Simulation summary

Ba2AuSb, (110) film, about 12 Å thick (on the ordered crystal's own axes), with As for the outermost Sb; r²SCAN; electron affinity: 2.24 eV
Cu2 La1 Ni1 (0 0 1) (P-1, No. 2), 12.0-Å-thick slab; HSE06; calculated band-gap energy: 0.00 eV
S2 Sn1 Sr1 (1 0 0) (Pmn2_1, No. 31), 8.3-Å-thick slab; HISS; electron affinity: 2.90 eV
Mn1 Rh2 Ti1 (1 1 0) (P4/mmm, No. 123), 6.5-Å-thick slab; r²SCAN (remark: doubtful: it includes the strain energy of another functional's geometry); surface energy per unit area: 2.09 J/m^2